reaction Mo(C6H6)(CO)3* + O* → Mo(CO)3* + cyclo[CH(O)CHCHCHCHCH]* on Mo(110) precovered with 9.1 O per nm², 1.75 nm² surface supercell by harmonic transition-state theory on RPBE//rev-vdW-DF2 (remark: the path's real top is probably higher; only an estimate, as no saddle converged; may be too fast, as any rise to the separated fragments isn't counted) → log10 of the forward rate constant in site⁻¹ s⁻¹ at 200 °C and unit coverages -33.2, log10 of the forward rate constant in site⁻¹ s⁻¹ at 300 °C and unit coverages -25.1, log10 of the forward rate constant in site⁻¹ s⁻¹ at 400 °C and unit coverages -19.4